LaFe4Al8 [I4/mmm], at 5 GPa; MACE-MPA-0 (machine-learned potential); B_0: 130 GPa
Hf2PdC [Cmcm]; HSE06; formation energy per atom: -0.88 eV atom⁻¹
CdPb5S2Se4 [P1]; HSE06; calculated electronic band gap: 1.01 eV
Hf2VTiO8 [C222, orthorhombic]; PBEsol; V/N: 12.4 Å^3/atom